DFT results

crystal; space group; functional; result
Rb3Dy3PaS8; R-3m; r²SCAN+rVV10; "Rb-site Vzz -6.02 ×10²¹ V/m²; asymmetry parameter of the electric field gradient at Rb 0.47; size of the Rb NMR quadrupolar coupling CQ 19.4 MHz; highest pure quadrupole resonance frequency of rubidium 10.1 MHz"
C2F4; P21/c; r²SCAN+rVV10; "C-site Vzz 4.88 ×10²¹ V/m²; asymmetry parameter of the electric field gradient at C 0.93"
Ca2Cu4Ga5; Immm; r²SCAN; "Ca-site Vzz 1.87 ×10²¹ V/m²; asymmetry parameter of the electric field gradient at Ca 0.23; size of the Ca NMR quadrupolar coupling CQ 1.85 MHz; highest pure quadrupole resonance frequency of calcium 0.394 MHz; Cu-site Vzz -1.97 ×10²¹ V/m²; asymmetry parameter of the electric field gradient at Cu 0.48"
Ag2Zn; C2/c; r²SCAN; "Ag-site Vzz -1.80 ×10²¹ V/m²; asymmetry parameter of the electric field gradient at Ag 0.83; Zn-site Vzz 0.82 ×10²¹ V/m²; asymmetry parameter of the electric field gradient at Zn 0.86; size of the Zn NMR quadrupolar coupling CQ 2.43 MHz; highest pure quadrupole resonance frequency of zinc 0.658 MHz"
RbAcHgSe3; P21/m; r²SCAN+rVV10; "Rb-site Vzz 1.79 ×10²¹ V/m²; asymmetry parameter of the electric field gradient at Rb 0.24; size of the Rb NMR quadrupolar coupling CQ 5.77 MHz; highest pure quadrupole resonance frequency of rubidium 2.91 MHz; Ac-site Vzz 20.5 ×10²¹ V/m²; asymmetry parameter of the electric field gradient at Ac 0.34"
SrMgAg4; F-43m; r²SCAN; "Sr-site Vzz 0.00 ×10²¹ V/m²; Mg-site Vzz 0.00 ×10²¹ V/m²; Ag-site Vzz -7.80 ×10²¹ V/m²; asymmetry parameter of the electric field gradient at Ag 0.00"
Ti8AlC4; I4/m; r²SCAN; "Al-site Vzz 0.79 ×10²¹ V/m²; asymmetry parameter of the electric field gradient at Al 0.00; size of the Al NMR quadrupolar coupling CQ 2.79 MHz; highest pure quadrupole resonance frequency of aluminum 0.838 MHz; C-site Vzz 0.51 ×10²¹ V/m²; asymmetry parameter of the electric field gradient at C 0.22"
BaYAgTe2Se; C2/m; r²SCAN+rVV10; "Ag-site Vzz -2.91 ×10²¹ V/m²; asymmetry parameter of the electric field gradient at Ag 0.11; Ba-site Vzz 1.71 ×10²¹ V/m²; asymmetry parameter of the electric field gradient at Ba 0.33; size of the Ba NMR quadrupolar coupling CQ 9.78 MHz; highest pure quadrupole resonance frequency of barium 4.98 MHz"